DFT results

trigonal K3ScV2O8 (space group #164) by PBEsol -> formation energy -2.6 eV per atom
hexagonal TlNb6S8 (space group #174) by r2SCAN -> formation energy -1.2 eV per atom
hexagonal ScMnSi (space group #189), nonmagnetic calculation by r2SCAN -> formation energy -0.4 eV per atom
triclinic NbSeOF7 (space group #1) by r2SCAN+D4 -> formation energy -2.6 eV per atom
monoclinic Li4TiTcO6 (space group #12) by r2SCAN -> formation energy -2.4 eV per atom
orthorhombic NaLiMnO2 (space group #38) by PBEsol -> formation energy -1.4 eV per atom
trigonal LuGaBr (space group #164) by r2SCAN+rVV10 -> formation energy -1.3 eV per atom
TaTe2 (space group R3m) by rev-vdW-DF2 -> formation energy -0.3 eV per atom
RbSO4F (space group P-1) by r2SCAN -> formation energy -1.4 eV per atom
monoclinic TlScZrS6 (space group #12) by r2SCAN+rVV10 -> formation energy -1.3 eV per atom
trigonal K3La3Te2S4 (space group #164) by r2SCAN+rVV10 -> formation energy -2.0 eV per atom
HgCr2S4 (space group Fd-3m) by r2SCAN+rVV10 -> formation energy -0.9 eV per atom